Task: estimate the PBEsol on r2SCAN+rVV10 geometries result for a free-standing (01-11) film of 6 cation layers cut from hexagonal (P-3m1) La2O3 (indexed on a 3.9 × 3.9 × 6.1 Å cell, 2×1 cell, with 8 H2O taken up on each face per 55 Å² cell) (remark: not checked against measurements).
Answer: relative energy with respect to bulk hexagonal P-3m1 and gas-phase H2O at 0 K -400.3 meV per cation